Ba2Ti2O5 [P4/mmm] was studied in r²SCAN, where its bulk modulus B_0 equals 132 GPa.
BaLa4O6 [C2/m, No. 12] was studied in r²SCAN, where its bulk modulus B_0 equals 109 GPa.
Y4C7 [P21/c, No. 14] was studied in r²SCAN, where its bulk modulus B_0 equals 118 GPa.
Within r²SCAN, ZrSnO4 [I41md] is found to have a bulk modulus B_0 of 209 GPa.
CoPd2Ag [P-6m2, No. 187] was studied in r²SCAN, where its bulk modulus B_0 equals 156 GPa.
Within r2SCAN+rVV10, K4(O2)Br2 [I4/mmm] is found to have a bulk modulus B_0 of 21 GPa.
CdAl2GeP4 [I-42m, No. 121] was studied in r²SCAN, where its bulk modulus B_0 equals 83 GPa.
Within r2SCAN+rVV10, Sr5Ta4O15 [P-3m1] is found to have a bulk modulus B_0 of 141 GPa.